DFT results

At the DFT-r2SCAN level, a Te substitutional on O (Te_O) in monoclinic HfO2 (O site type: 4 × Hf at mean 2.20 Å, spin polarization 0 μB at q = +4 and 1 μB at q = +3) (remark: it has rearranged away from the named sites; one charge is never the lowest (negative U); an unsure charge correction; this method missed its lab check) shows a (3+/4+) transition level above the valence band of 2.08 eV and a (3+/4+) transition level below the conduction band of 2.50 eV.